11 µm of 3C-SiC, doped to 7e15 cm⁻³; VASP (PBE); breakdown voltage 490 V; peak field at breakdown 1.09 MV/cm; field at which electrons ionise 10⁴ times per cm 1.08 MV/cm
cubic intermetallic HfW (space group Pm-3m); PBE; net magnetic moment 0.00 μB per atom
H2N–Si–CH2–Si–CH3 dimers; Quantum ESPRESSO (PBE, equivalent core); Si 2p shift of the left atom 0.76 eV; Si 2p shift of the right atom 0.63 eV
Si: the Si(001) surface with 1 Ge, 1 P and 3 H added, structure 6cfb13; our DFT code (PBEsol); energy from the start -2.59 eV
NC/N-modified Ge(111) (θ_NC = 2/3, θ_N = 1/3); VASP (PBE); grafting energy 0.945 eV per site; ionisation potential 7.78 eV; electron affinity 7.78 eV
rhombohedral Ti2CP2 (space group R-3m), helium at an interstitial site; r²SCAN; binding energy of one added He atom -2.51 eV; volume that one added He atom takes up 7.8 Å³; change of the cell's net moment with one He atom added 0.00 μB
monoclinic strontium beryllium bromide Sr2BeBr6 (space group C2); an estimate of Eu²⁺'s light (r2SCAN+U ΔSCF and a learned potential's force constants, scaled to measurement); estimated energy of Eu²⁺'s 5d-4f emission 3.00 eV
WSe2: monolayer WSe2 with 2 O added and 1 Se removed, structure e770d3; r²SCAN; energy from the start 0.18 eV
monoclinic YCBr (space group C2/m); r2SCAN+rVV10; barrier to sliding 0.96 meV/Å²; barrier to sliding, at the harder gap if there are two 0.96 meV/Å²
tetragonal cesium tetrachlorocadmate (space group I4/mmm); LDA; net magnetic moment 0.00 μB per atom
tetragonal ZrGeAs (space group P4/nmm); r2SCAN+rVV10; computed band gap 0.00 eV
AlAs–InAs alloy (20% InAs) with Cd and Te doping concentrations of 10^19 and 10^18.7 cm⁻³, respectively, grown at 900 °C with anion share 0.85; VASP (PBEsol with hybrid band edges) (remark: in holes, at the solubility limit); log10 of the doping limit per cm³ 18.04
Sm5AgS8 (space group I-4); r²SCAN; density 6.07 g/cm³; energy above competing phases 20 meV/atom
InAs structure under an imposed strain of −2%; VASP (HSE06, coarse mesh); radiative coefficient B 0.796 10⁻¹⁰ cm³/s; log10 of the direct hole Auger coefficient Cp -27.60 cm⁶/s; height of the lowest X or L valley 1.08 eV
tetragonal lanthanum rhodium germanide LaRhGe (space group P4/nmm); r²SCAN; formation energy -0.93 eV per atom
orthorhombic potassium trichloride (space group Pbcn); r2SCAN+rVV10; formation energy -1.26 eV per atom
Os-terminated Os/Ni bilayer supported on Rh(111) under 10000 Pa at 85 °C; RPBE (remark: counted from water less hydrogen); energy of adsorbed O -0.10 eV
hexagonal intermetallic CaCu2Be3 (space group P6/mmm); PBEsol; net magnetic moment 0.00 μB per atom
tetragonal intermetallic Ti4Re3HgBi (space group I4mm); r2SCAN+rVV10; net magnetic moment 0.00 μB per atom
In2O3: In2O3 with 1 Al, 1 N and 2 H added, and 1 In removed, in charge state −1, structure 30bd1e; r²SCAN; energy from the start -1.35 eV
orthorhombic FeBrCl (space group Pmm2); r2SCAN+rVV10; formation energy -0.86 eV per atom
monoclinic praseodymium pentaphosphide (space group P21/m); HSE06 (remark: 4f levels left out); computed band gap 0.52 eV
trigonal Ti3C2P2 (space group P-3m1); r²SCAN; formation energy -0.84 eV per atom
monoclinic magnesium gold protactinium oxide Mg2Au3PaO6 (space group C2/m), gap: HSE06, wavelength: 589, thickness: 500; r²SCAN; computed Kane energy of the transition across the least direct gap 0.15 eV
antifluorite lithium telluride; HSE06; computed band gap 3.20 eV
trigonal ZnInIO6 (space group P312); HSE06; computed least direct gap 2.70 eV
(110) B2 YRh surface (space group Pm-3m); r2SCAN+rVV10; work function 3.69 eV
GaAs-based alloy (GaP fraction: 50%, dopant: Be, doping level: 10^18.95/cm³, growth temp.: 1000 °C, anion share: 0.45); VASP (PBEsol) (remark: in holes, at the solubility limit); log10 of the doping limit per cm³ 20.69
orthorhombic cadmium orthogermanate (space group Pna21); HSE06; computed least direct gap 2.54 eV
orthorhombic samarium iridium boride SmIr2B2 (space group Fddd); r²SCAN; formation energy -0.85 eV per atom
cubic radium dysprosium niobium oxide Ra2DyNbO6 (space group Fm-3m); HSE06 (remark: 4f levels left out); computed band gap 4.58 eV
Tl2CdO2Cl4 (space group C2/m); r2SCAN+rVV10; exfoliation energy 13.2 meV/Å²